Computed values

At the DFT (r2SCAN) level, interstitial H in CoPd4Pt2Cu (P4/mmm) shows a binding energy of one added H atom of 0.08 eV, a volume that one added H atom takes up of 2.3 Å³, a change of the cell's net moment with one H atom added of -0.62 μB and a net moment lost on adding one H atom of 0.62 μB.

At the r2SCAN+rVV10 level, wurtzite InP shows a shear modulus of 33 GPa and a Young's modulus of 86 GPa. When InP (F-43m) is measured, the shear modulus is 33 GPa and the Young's modulus is 86 GPa.

At the DFT (r2SCAN) level, Hf2Pt2N (P-3m1, no. 164) shows an energy of formation of -1.14 eV per atom.

At the r2SCAN+rVV10 level, LuAg3Sb2S6 (R3) shows a volume of 25.7 Å³ per atom.